Calculated properties

At the r²SCAN level, a (001)-oriented film of CaIn2Ir4Sn4 (~14 Å thick, indexed on the ordered crystal's axes, outermost Sn replaced by Si) shows a density of states within about 0.2 eV of the Fermi level of 0.431 states/eV per atom.

At the PBEsol level, the (110) surface of Ca5S4Se (space group C2/m) (7.6 Å film) shows a surface energy of 1.11 J/m2.

At the HSE06 level, vanadium dioxide(R) shows a spin polarisation near the Fermi level of 99.92 % and a largest spin moment on one atom of 0.893 μB.

According to MS1, the (11-20) surface of InGeGaTe3 (space group P3m1) (8.4 Å film) has a density of states within about 0.2 eV of the Fermi level of 0.221 states/eV per atom.

According to PBEsol, Tl2Cu2GeTe4 (space group Fmm2, orthorhombic) has a formation energy of -0.12 eV/atom.

According to PBEsol, neutral Vac(Pt) (site 5 of 5) in MoCoPt14 (space group P4/mmm, tetragonal) (calculated in a cell of 32 atoms) has a density of states within about 0.4 eV of the Fermi level of 1.176 states/eV per atom, a spin polarisation near the Fermi level of -10.65 %, a net spin moment of the cell of 6.401 μB and a largest spin moment on one atom of 2.119 μB.

At the N12 level, neutral Zn(Ca) (12-fold site) in Ca2Ag5Zn2 (space group P4/mmm, tetragonal) (supercell size: 36 atoms, reference: pure elements) (remark: doubtful: it includes the strain energy of another functional's geometry) shows a formation energy of 0.42 eV.

At the MS1 level, P(As) (4-fold site) in LaIrRhAs2 (space group Cmme, orthorhombic) (site fraction 1/12) shows a density of states within about 0.4 eV of the Fermi level of 0.558 states/eV per atom.

According to LDA, S(Br) (site 2 of 2) in RbK2SbBr6 (space group R3, rhombohedral) (site fraction 1/18) (remark: doubtful: it includes the strain energy of another functional's geometry) has a substitution energy of 2.56 eV.

According to HSE06, a (001)-oriented copper(II) hexafluorozirconate surface (space group C2/m, monoclinic) (film 4.1 angstroms in thickness) (remark: doubtful) has an electron affinity of 6.05 eV.

At the r²SCAN level, a neutral Pd vacancy (next to 4 As) in Zr3Pd3NiAs4 (space group Pm) (33-atom cell, from the pure elements) shows a formation energy of 0.88 eV.

At the optB86b-vdW+U+SOC level, Co substituting for Pt (5-fold site) in GdPt2Si2 (space group P4/nmm) (25% Co) shows a density of states within about 0.4 eV of the Fermi level of 0.509 states/eV per atom, a net spin moment of the cell of 14.23 μB, a largest spin moment on one atom of 6.862 μB and a largest orbital moment on one atom, in size of 0.009 μB.

According to HSE06, BaCo2P2O8 (space group R-3, rhombohedral) has a calculated gap between filled and empty levels of 3.909 eV and a largest spin moment on one atom of 2.730 μB.

According to HSE06, the (001) surface of RuN2 (space group Pnnm) (5.3 Å film) (remark: doubtful) has an electron affinity of 3.19 eV.

At the HSE06 level, a (010)-oriented strontium trisulfide surface (space group Aea2, orthorhombic) (film 16.1 angstroms in thickness) shows an electron affinity of 3.29 eV.

According to AM05, Ta(V) in L12 VRh3 (site fraction 1/8) (remark: doubtful: it includes the strain energy of another functional's geometry) has a substitution energy of -0.76 eV.